rutile TiO2 (P42/mnm), O vacancy, charge +1, spin 1/2, about Cs symmetry, nucleus: Ti with 6 O at 1.91 to 1.99 Å, 3.51 Å from the atom with the most spin / r2SCAN on HSE06 geometries (remark: not checked against measurements; the defect's images may have set the spin's place; its structure isn't quite that of the measured centre; the sign means little, as η is near 1) / C_Q(⁴⁷Ti) -12.2 MHz
bixbyite In2O3 (Ia-3), Ti dopant on an In site paired with the In vacancy, charge -1, spin 1/2, on the In site with 6 O at a mean 2.18 Å and the In site with 6 O at a mean 2.19 Å, about C1 symmetry, nucleus: Ti with 6 O at 1.82 to 2.22 Å, part of the defect, 5.28 Å from the atom with the most spin / DD-PBE0 on HSE06 geometries (remark: not checked against measurements; this charge is never the stable one) / C_Q(⁴⁷Ti) -30.6 MHz
4H-SiC, Ti dopant on a Si site paired with the C vacancy, 4H polytype, charge -1, spin 1/2, on the hexagonal site of C and the quasi-cubic site of Si, about Cs symmetry, nucleus: Ti with 3 C at 2.07 to 2.19 Å and 1 Si at 2.63 Å, part of the defect and with the most spin / DD-PBE0 on HSE06 geometries (remark: not checked against measurements) / C_Q(⁴⁷Ti) -5.40 MHz
C (Fd-3m), Ti on C's site, charge -1, spin 1/2, about D2d symmetry, nucleus: Ti with 12 C at 1.85 to 2.58 Å, part of the defect and with the most spin / DD-PBE0 on HSE06 geometries (remark: not checked against measurements) / C_Q(⁴⁷Ti) 25.3 MHz
monoclinic HfO2 (P21/c), Ti in an interstitial position, charge -1, spin 1/2, about C1 symmetry, nucleus: Ti with 6 O at 2.05 to 2.64 Å and 3 Hf at 2.51 to 2.79 Å, part of the defect and with the most spin / r2SCAN on HSE06 geometries (remark: not checked against measurements) / C_Q(⁴⁷Ti) 57.3 MHz
wurtzite GaN, Ti in an interstitial position, charge +1, spin 3/2, about C3v symmetry, nucleus: Ti with 6 N at 2.18 to 2.38 Å and 6 Ga at 2.34 to 2.56 Å, part of the defect and with the most spin / PBEsol on HSE06 geometries (remark: not checked against measurements; the ground state is unsure) / C_Q(⁴⁷Ti) 11.7 MHz
sinoite (Si2N2O), Ti dopant on a Si site, charge -1, spin 1/2, about C1 symmetry, nucleus: Ti with 1 O at 1.84 Å and 3 N at 1.95 to 1.97 Å, part of the defect and with the most spin / r2SCAN on HSE06 geometries (remark: not checked against measurements) / C_Q(⁴⁷Ti) 33.4 MHz
β-Si3N4 (P63/m), Ti dopant on a Si site paired with H in an interstitial position, charge 0, spin 1/2, about Cs symmetry, nucleus: Ti with 5 N at 1.91 to 2.54 Å and 1 H at 2.32 Å, part of the defect and with the most spin / PBEsol on HSE06 geometries (remark: not checked against measurements) / C_Q(⁴⁷Ti) 54.6 MHz
tetragonal SrTiO3, Cu dopant on a Ti site, charge -2, spin 1/2, about C1 symmetry, nucleus: Ti with 6 O at 1.86 to 2.06 Å, 3.84 Å from the atom with the most spin, mean of 2 alike / DD-PBE0 on HSE06 geometries (remark: not checked against measurements; some of the distortion may be the host's own) / C_Q(⁴⁷Ti) 7.38 MHz